Hf$_2$AlC MAX phase (space group P6$_3$/mmc, No. 194) by r2SCAN meta-GGA => D$_{calc}$ 9.94 g/cm^3, decomposition energy (negative if stable) 24 meV atom⁻¹, cohesive energy (E$_{coh}$) 6.80 eV/atom, DOS at E$_F$ 0.27 per eV per atom [experiment: density = 9.94 g/cm³ (theoretical density from lattice parameters)]
Mg$_2$CdSe$_3$ (space group Cc, No. 9) by r2SCAN+rVV10 => D$_{calc}$ 4.12 g/cm^3, decomposition energy (negative if stable) 14 meV atom⁻¹, cohesive energy (E$_{coh}$) 3.38 eV/atom
Fe$_8$Al$_3$ (space group R$\bar{3}$m, No. 166) by r2SCAN meta-GGA => D$_{calc}$ 6.58 g/cm^3, decomposition energy (negative if stable) 25 meV atom⁻¹, cohesive energy (E$_{coh}$) 4.55 eV/atom, DOS at E$_F$ 0.72 per eV per atom
β-Gd$_2$B$_4$O$_9$ by r2SCAN meta-GGA => D$_{calc}$ 5.87 g/cm^3, decomposition energy (negative if stable) -4 meV atom⁻¹, cohesive energy (E$_{coh}$) 6.96 eV/atom
NaCd$_4$O$_5$ (space group Immm, No. 71) by r2SCAN+rVV10 => D$_{calc}$ 7.28 g/cm^3, decomposition energy (negative if stable) 37 meV atom⁻¹, cohesive energy (E$_{coh}$) 3.33 eV/atom, DOS at E$_F$ 0.36 per eV per atom
α-B$_2$O$_3$ (space group P3$_1$21, No. 152) by r2SCAN meta-GGA => D$_{calc}$ 2.52 g/cm^3, decomposition energy (negative if stable) -1284 meV atom⁻¹, cohesive energy (E$_{coh}$) 6.72 eV/atom [experiment: density = 2.56 g/cm³ (B2O3-I (hexagonal)), cohesive energy = 6.4718 eV per atom (hexagonal, 0 K)]
V2SiC (space group P63/mmc) by r2SCAN meta-GGA => D$_{calc}$ 5.27 g/cm^3, decomposition energy (negative if stable) 41 meV atom⁻¹, cohesive energy (E$_{coh}$) 5.98 eV/atom, DOS at E$_F$ 0.47 per eV per atom
Sr$_2$ScCrAsO$_3$ (space group P4/nmm, No. 129) by r2SCAN meta-GGA => D$_{calc}$ 4.92 g/cm^3, decomposition energy (negative if stable) -6 meV atom⁻¹, cohesive energy (E$_{coh}$) 5.39 eV/atom, DOS at E$_F$ 0.22 per eV per atom